Computed values

According to r²SCAN+D4, a freestanding sheet of Bi2Te3 (bismuth(III) telluride) [R-3m, No. 166] (2 layers) has an ionization energy of 5.10 eV. Experimentally, Bi2Te3 (R-3m) has an ionisation energy of 5.3 eV (photoemission threshold). According to GGA-PBE, IrCoGeSi [P21, No. 4] has a formation energy of -0.33 eV per atom. According to LDA, the (001) facet of Ru2Pt [Immm, No. 71] (8.3 Å film) has a density of states within about 0.2 eV of the Fermi level of 1.727 states/eV per atom. At the GGA-PBE level, the (0001) facet of corundum-type vanadium(III) oxide (7.2 Å film) shows a surface energy of 1.43 J/m². At the GGA-PBEsol level, the (110) facet of LaZn2 [Imma, No. 74] (5.9 Å film) shows a work function of 3.32 eV. At the GGA-PBE level, TaWN2 [P3m1, No. 156] (under +0.8% of biaxial strain in the (0001) plane) shows a density of states within about 0.4 eV of the Fermi level of 0.592 states/eV per atom. According to GGA-PBEsol, AlPO4 (aluminium phosphate) [I-4, No. 82] has an electron effective mass of 0.56 electron masses. At the GGA-PBEsol level, the (11-20) facet of Ga2AuBi3 [P6/mmm, No. 191] (5.4 Å film) (remark: doubtful) shows a density of states within about 0.2 eV of the Fermi level of 0.594 states/eV per atom. According to MS2, W(Ta) in TaNbCo6 [P4/mmm, No. 123] (1 in 4) has a density of states within about 0.4 eV of the Fermi level of 0.633 states/eV per atom. According to LDA, Al(Sn) (site 1 of 2) in Sn3N4 (tin(IV) nitride) [P31c, No. 159] (1 in 12) (remark: doubtful) has a net spin moment of the cell of 0.000 μB and a largest spin moment on one atom of 0.000 μB. According to PET-OMAD-S (machine-learned potential), Cd2SeS [P-4m2] has a highest zone-centre vibration of the computed cell of 265.3 cm⁻¹ and an energy of mixing from CdSe and CdS in the F-43m structure of 5.268 meV/atom. At the PBE+D3(BJ) level, a freestanding sheet of PtNiSe2 [R3m, No. 160] (1 layer) shows a density of states within about 0.2 eV of the Fermi level of 0.625 states/eV per atom. At the GGA-PBEsol level, the (100) facet of VW3Ge2Si6 [C2/m, No. 12] (7.9 Å film) shows a surface energy of 2.33 J/m². At the LDA level, a freestanding sheet of Ti3SnS8 [P-3m1, No. 164] (2 layers) (remark: doubtful) shows a density of states within about 0.2 eV of the Fermi level of 0.099 states/eV per atom. According to r²SCAN, the (101) facet of LaNi2As2 [I4/mmm, No. 139] (7.6 Å film) has a surface energy of 0.97 J/m². At the SevenNet-l3i5 (machine-learned potential) level, the (010) surface of TaNb3O8 [Cmmm] (3.5 Å film) shows a surface energy of 1.14 J/m².